Calculated properties

Crystal & Case & Method & Remark & Total energy minus that of the AcB CbA stacking [meV per unit cell] & Interlayer distance between facing atomic planes [angstrom] & Interlayer shear mode of rigid layers [cm-1] & Layer-breathing mode (LBM) frequency for rigid layers [cm-1] \\
\hline
bilayer of PtSSe (S-Pt-Se from the bottom) on PtSSe (Se-Pt-S from the bottom) in AcB AcB stacking & sites lettered from the bottom, anions in capitals & r2SCAN+rVV10 & not checked against measurements & -43.69 & 2.570 & 26.6 & 25.5 \\